Computed values

Calculations on Nb2V2Si3 [C2/m, monoclinic] with hybrid DFT (HSE06) yield an average volume per atom of 14.4 A^3/atom. Calculations on MnRuSe2 [P-4m2, tetragonal] with rev-vdW-DF2 yield an average volume per atom of 19.9 A^3/atom. With rev-vdW-DF2, we obtain for HfZrTaTe6 [R3, rhombohedral] an average volume per atom of 28.6 A^3/atom. Calculations on ScTa5 [Cm] (at 1 GPa) with r2SCAN+SOC yield an average volume per atom of 18.8 A^3/atom. With DFT-PBEsol, we obtain for chalcopyrite CdGeAs2 (biaxially strained by -1.2% in the (100) plane) an average volume per atom of 24.8 A^3/atom. Calculations on CaIn2I4 [C2/m, monoclinic] with DFT (LDA) yield an average volume per atom of 36.2 A^3/atom. With PET-MAD-S 1.6 (machine-learned potential), we obtain for Os2PO5 [I4_1/amd, tetragonal] (uniaxial strain ∥ [001]: -1%) an average volume per atom of 11.6 A^3/atom. With PET-OMat-S (machine-learned potential), we obtain for VFe5S8 [Pm, monoclinic] (pressure: 5 GPa) an average volume per atom of 14.7 A^3/atom.